At the RPBE level, the Σ41 (443)[1-10] symmetric tilt grain boundary in CsCl-type IrAl (remark: not checked against measurements; may depend on the cell's size) shows a separation energy of 3.06 J m-2.

According to rev-vdW-DF2, the reaction Ta(CH3)3Cl2* + Al(CH3)3* → Al(CH3)3Cl* + Ta(CH3)3Cl* on the Al-terminated Al3Ta(110) surface (remark: DFT didn't follow the whole path) has a Ta-Cl bond length in the transition state (breaking bond) of 2.36 Å, a forming Cl-Al bond distance at the TS of 5.22 Å, a magnitude of the TS imaginary frequency with the slab atoms held fixed of 81 cm⁻¹, a net Bader charge of the adsorbate at the transition state of -1.51 e and a ΔZPE‡ (forward) of -0.02 eV.

At the r²SCAN+rVV10 level, the reaction Hf* + 4 F* → HfF4(g) at the added Hf atom (originally bonded to 6 F) on HfF4(100) plus one HfF4 unit (1.52 nm² surface cell) (remark: not checked against measurements) shows a desorption energy of the etching product of 2.12 eV.

At the r²SCAN ΔSCF level, N_Si in β-trisilicon tetranitride (charge +1, atom: Si with 4 N at 1.72 to 1.80 Å, 2.9 Å from the defect) (remark: such values missed their lab check; the frozen core may make Si's shifts 10 to 20% too large) shows a Si 2p core-level binding energy shift from the defect-free crystal of 0.72 eV, an initial-state term of ΔE_B(Si 2p) (defective minus perfect crystal) of 0.77 eV and a final-state contribution to the Si 2p core-level shift relative to the perfect crystal of -0.05 eV.

According to PBEsol on r²SCAN geometries, a single interstitial Cu atom in a-W2C (atom relaxed after insertion at the largest voids, unweighted mean over sites) (remark: not checked against measurements; a learned potential made the glass; the glass settled further at some sites) has a solution energy referenced to bulk Cu of 0.63 eV.

According to scalar-relativistic Hartree-Fock, an isolated system of one neutral magnesium atom and one neutral germanium atom (energy: CM frame, scattering: classical, potential: repulsive part, state: lowest found) (remark: not checked against measurements) has an elastic momentum-transfer cross section Q_m at 100 eV of 3.05 Å², an elastic momentum-transfer cross section Q_m at 300 eV of 1.77 Å², an elastic momentum-transfer cross section Q_m at 1000 eV of 0.866 Å² and an elastic momentum-transfer cross section Q_m at 3000 eV of 0.395 Å².

According to LAK on r²SCAN geometries, an In atom (bonded to 5 O; 2.18 Å from the defect) at an O vacancy holding one H (charge +1; as H on metal; the missing O was bonded to 2 In, 1 Ga and 1 Zn; nearest metals Ga at 1.6 Å, Zn at 2.0 Å, In at 2.2 Å, In at 2.6 Å and Zn at 3.3 Å) in amorphous InGaZnO4 quenched at 3 K/ps (remark: such values missed their lab check, which had only other elements; a learned potential made the glass) has a ¹¹⁵In NQCC (C_Q) of 211 MHz.

At the transition-state theory with Eckart tunneling on ωB97M-V//ωB97X-D3(BJ) level, the gas-phase reaction Hf(CH3O)(MeCp)2(CH3) + HOSiH2OSiH2OH → Hf(OSiH2OSiH2OH)(CH3O)(MeCp)2 + CH4 (second reactant: a molecular model of a pair of neighbouring silanols; surface modeled: silica) (remark: not checked against measurements; a proton relay through the neighboring OH wasn't searched, and can be far lower) shows a log₁₀ reaction probability per collision (100 °C, high-pressure limit) of -9.8, a log₁₀ reaction probability per collision (200 °C, high-pressure limit) of -9.7, a log₁₀ reaction probability per collision (300 °C, high-pressure limit) of -9.5 and a log₁₀ reaction probability per collision (400 °C, high-pressure limit) of -9.4.

According to PBEsol, wurtzite AlN with Ga on 16.7% of the cation sites (stress-free, one quasi-random Al40Ga8N48 cell) (remark: the same calculation in r2SCAN+rVV10 missed its lab check) has an ε_∞,⊥ of 4.73 and an out-of-plane optical dielectric constant (parallel to c) of 4.94.

According to r²SCAN+rVV10, the reaction O-WF5* + ZnEt2 → O-WEtF4* + ZnEtF (ligand swap with a co-reactant; following O-H* + WF6 → O-WF5* + HF; the grafted W is bonded to one O of the surface) on hydroxylated (101) surface of α-cristobalite SiO2, 4.9 OH nm⁻², all single silanols (1.63 nm² surface cell) (remark: not checked against measurements) has an E_ads before reaction (negative = bound) of -0.75 eV, an overall reaction energy, from separated reactants to separated products of 0.44 eV, a reaction energy from separated reactants to separated products, best site found of 0.33 eV, a pre-desorption reaction energy, from separated reactants to adsorbed products of -1.29 eV and a desorption energy of the gaseous product of 1.73 eV.

At the PBEsol on HSE06 geometries level, V_In–V_P in zincblende indium monophosphide (charge -1, spin 1/2, about C3v symmetry, nucleus: P with 3 In at 2.51 to 2.53 Å, 4.83 Å from the atom with the most spin, mean of 3 alike) (remark: this charge is never the stable one) shows a ∫(ρ↑ − ρ↓) dV over the atom's Voronoi cell of 0.006 electrons.

At the r²SCAN+rVV10 level, MoCl5 adsorbed on a full inhibitor layer of butylamine (bound by BuNH2 → C4H10N* + ½ H2; 6.1 per nm²) on clean W(110) surface (1.48 nm² supercell) (remark: not checked against measurements; the adsorbed precursor is ionized, so this holds only at about one per cell) shows an E_ads of the molecule (negative = bound) of -1.61 eV.

According to ωB97X-D3(BJ), the reactant complex of the gas-phase abstraction Ir(MeCp)(chd) + OH → Ir(cyclo[CH2CHCHCHCHCH])(MeCp) + H2O (doublet; chd: 1,3-cyclohexadiene) has an interatomic distance R(C-H) for the bond cleaved during the reaction of 1.10 Å, a Mayer bond order of the reaction's scissile C–H bond of 0.91, an O–H distance (bond formed in the reaction) of 2.55 Å and a Mayer bond order of the O–H bond formed in the reaction of 0.00.

According to ωB97X-D3(BJ), gaseous Ru(Me-amd)2(CO)2⁺ (doublet, cation of: dicarbonylbis(N,N'-dimethylacetamidinato)ruthenium) has a shortest centre–ligand Ru–N bond distance of 2.012 Å, a longest center-to-ligand Ru–N distance of 2.136 Å, a shortest centre–ligand Ru–C bond distance of 1.891 Å, a longest center-to-ligand Ru–C distance of 1.942 Å, a C-Ru-C bond angle of 92 degrees and a smallest angle between Ru–C and Ru–N bonds at the same Ru atom of 90 degrees.

According to LDA, antipolar o-ZrO2 (Pbca) with 6.25% Al cation substitution compensated by 1.56% vacancies on the O sublattice (polar-phase (001) in-plane lattice, ε_∥ = +1%, this phase in its lowest-energy epitaxial orientation, single quasirandom Zr30Al2O63 supercell) (remark: not checked against measurements) has an energy relative to the polar o-phase (Pca2_1) film of 2.8 meV per formula unit.

According to rev-vdW-DF2 with HSE06 band edges, F_C in 4H-carborundum (at the 2b position with 4 silicon neighbors averaging 1.88 Å away, atoms exchanged with the elements in their pure form) (remark: not checked against measurements) has a defect formation energy at mid-gap of 1.02 eV and a thermodynamically stable charge state at E_F = E_VBM + E_g/2 of 1 e.